* Mg2InTaO6 (space group R3): r2SCAN+rVV10 ρ_calc 6.58 g cm⁻³, energy above the lowest-energy combination of other phases 19 meV per atom, cohesive energy of the solid 5.99 eV atom⁻¹
* Mg2PN3 (space group Cmc21): DFT-r2SCAN electronic contribution to the dielectric constant from r2SCAN 3.97
* AgMg2AlS4 (space group Pmn21): r2SCAN+rVV10 volume 22 A^3/atom
* La27Ir17Ga (space group P1): DFT-r2SCAN formation energy per atom -0.7 eV atom⁻¹
* W24Mo7Sb (space group Fm-3m): DFT-r2SCAN bulk modulus 303 GPa
* Nd3GaO6 (space group Cmc21): DFT-HSE06 ρ_calc 6.67 g cm⁻³, energy above the lowest-energy combination of other phases -10 meV per atom
* MoN2 (space group P-6m2), interstitial Si atom (Si_i): DFT-r2SCAN ΔV on adding one Si atom 15.7 Å3, change in total magnetization of the cell upon insertion of one Si atom 0.00 μ_B
* MnPd14Sb (space group P4/mmm): DFT-r2SCAN elongation of the crystal's equilibrium form 1, equilibrium crystal shape (ECS) flatness 1.003, surface energy weighted by Wulff facet area fractions 1.50 J/m2, formation energy at a particle size of 5 nm -0.025 eV atom⁻¹